Relaxed structures from a DFT study of the gas-phase protolysis MoBr4 + CH3CH(CH3)OH → Mo(CH3CH(CH3)O)Br3 + HBr

They can include metastable forms and fragments. Learned potentials proposed many of the starting structures.

A free molecule (3 Br, 3 C, 7 H, 1 Mo and 1 O atoms, triplet), relaxed in ωB97X-D3(BJ):
15
pbc="F F F"
Mo 1.063 -1.816 0.287
Br 2.089 -1.74 2.446
Br 2.645 -0.996 -1.308
Br 0.85 -4.118 -0.282
C -1.021 0.806 -1.331
H -1.719 0.165 -1.889
H -1.377 1.846 -1.389
H -0.03 0.749 -1.808
C -0.936 0.365 0.121
H -1.934 0.404 0.588
C 0.048 1.181 0.948
H -0.261 2.237 0.972
H 1.059 1.142 0.506
H 0.098 0.812 1.983
O -0.576 -1.038 0.155

A free molecule (3 Br, 3 C, 7 H, 1 Mo and 1 O atoms, singlet), relaxed in ωB97X-D3(BJ):
15
pbc="F F F"
Mo -0.168 -1.984 -0.777
Br -0.312 -3.053 -2.896
Br 0.972 -3.468 0.708
Br -2.431 -1.914 -0.013
C 0.628 0.368 1.343
H 0.716 1.244 2.004
H -0.301 -0.162 1.613
H 1.485 -0.296 1.533
C 0.593 0.814 -0.112
H 1.533 1.331 -0.366
C -0.597 1.697 -0.45
H -1.539 1.174 -0.223
H -0.59 1.964 -1.517
H -0.56 2.624 0.143
O 0.571 -0.339 -0.99

The reactants' complex (4 Br, 3 C, 8 H, 1 Mo and 1 O atoms, triplet), relaxed in ωB97X-D3(BJ):
17
pbc="F F F"
Mo 1.631 1.913 -0.5
Br 1.609 1.912 1.885
Br -0.378 2.665 -1.542
Br 2.854 3.962 -0.762
Br 3.169 0.539 -1.729
C -0.419 -1.4 1.426
H -1.361 -1.617 1.953
H -0.03 -2.35 1.022
H 0.306 -1 2.149
C -0.666 -0.4 0.309
H -1.014 0.555 0.728
C -1.634 -0.888 -0.755
H -1.759 -0.131 -1.543
H -2.618 -1.093 -0.305
H -1.273 -1.824 -1.213
O 0.603 -0.054 -0.311
H 0.98 -0.79 -0.812
